DFT results

* WSeTe, 2D sheet: LDA electron affinity 3.80 eV
* GeS, 2D sheet, εyy = +2.4%, other strain components zero, y in-plane and ⊥ shortest lattice vector: LDA electron affinity 3.57 eV
* CrPCl, 2D sheet, uniaxial strain of +3% in the sheet plane, transverse to the shortest primitive vector: WC (remark: doubtful) electron affinity 5.39 eV
* GeBi2STe3, 2D sheet: LAK (remark: doubtful) electron affinity 4.61 eV
* SnAsSe3, 2D sheet, εyy = +4.8%, other strain components zero, y in-plane and ⊥ shortest lattice vector: r2SCAN electron affinity 4.75 eV
* PtAsF, 2D sheet: LDA (remark: doubtful) electron affinity 4.49 eV
* SnS2, 2D sheet, strained +3% along both in-plane axes: PW91 electron affinity 5.46 eV
* ordered In0.5Ga0.5Se, 2D sheet, lattice fixed to that of InGaS2: HSE03 (remark: doubtful) electron affinity 3.42 eV